Simulation summary

| Compound | Symmetry | System | Method | Remark | Result |
|---|---|---|---|---|---|
| GaSe | - | nanosheet | GGA-PBEsol | - | ionization potential (IP) 5.8 eV |
| Ta2W3Ge2Si8 | Fmm2 | - | WC | - | average DOS within approximately ±0.4 eV of the Fermi level 0.253 states/eV per atom |
| ScInGaN3 | P21/m | - | PET-OMAD-S (machine-learned potential) | - | Voigt–Reuss–Hill shear modulus 101.1 GPa; E_VRH 258.8 GPa; Poisson's ratio from the Hill-averaged bulk and shear moduli 0.280; aggregate compressional wave velocity VP 6.979 km/s; aggregate shear-wave velocity VS 3.857 km/s; Debye temperature ΘD from the average sound velocity 574.3 K |
| CoPd (110) | Pmmm | 4.2 Å film | PET-OMat-S (machine-learned potential) | - | surface energy 1.5 J m-2 |
| ordered Hf0.75Zr0.25S2 | P2/m | nanosheet, 1 layer | PBE+D3(BJ) | - | cleaving energy 0.4 J m-2 |
| In2Ga4P2SbAs3 | P1 | - | LDA | - | calculated energy band gap 0.2 eV |
| RuIr5 (010) | C2/m | 16.2 Å film | LDA | - | surface energy 3.6 J m-2 |
| Cd3SSe2 (10-10) | P-3m1 | 6.8 Å film | optB88-vdW | doubtful: it includes the strain energy of another functional's geometry | surface energy 0.7 J m-2 |